Calculations on the reaction AlH3Cl* → AlH2Cl* + H* on Ru(0001) with harmonic transition-state theory on rev-vdW-DF2 (remark: this method missed its lab check on barriers) yield a log10 of the forward rate constant in s⁻¹ (200 °C) of 13.0, a log10 of the forward rate constant in s⁻¹ (300 °C) of 13.1, a log10 of the forward rate constant in s⁻¹ (400 °C) of 13.1 and a log10 of the backward rate constant in s⁻¹ (300 °C, per site at unit coverages) of 12.8.
Calculations on the reaction MoCl* → Mo* + Cl* on Mo(321) precovered with 7.2 Cl per nm² (slab cell with a surface area of 1.11 nm²) with harmonic transition-state theory on rev-vdW-DF2 (remark: this method missed its lab check on clean surfaces' barriers; the layer rearranges into a higher form than its reference, and a lower one may exist; an adsorbed state may be short-lived; the barrier may be far too high, as the path may not begin at the reactant's lowest pose; the saddle has no imaginary mode on a rigid slab; may be too fast, as any rise to the separated fragments isn't counted) yield a log10 of the forward rate constant in s⁻¹ (200 °C) of 2.5, a log10 of the forward rate constant in s⁻¹ (300 °C) of 4.3 and a log10 of the forward rate constant in s⁻¹ (400 °C) of 5.5.
Calculations on the Langmuir-Hinshelwood step hfac* + CH3OH* → Hhfac* + CH3O* on Rh(211) (Hhfac: hexafluoroacetylacetone (enol), hfac: hexafluoroacetylacetonate) with harmonic transition-state theory on optB88-vdW//rev-vdW-DF2 (remark: the same calculation in rev-vdW-DF2 missed its lab check on barriers) yield a log10 of the forward rate constant in s⁻¹ (200 °C, per site at unit coverages) of 10.1, a log10 of the forward rate constant in s⁻¹ (300 °C, per site at unit coverages) of 10.4, a log10 of the forward rate constant in s⁻¹ (400 °C, per site at unit coverages) of 10.7 and a log10 of the backward rate constant in s⁻¹ (300 °C, per site at unit coverages) of 7.9.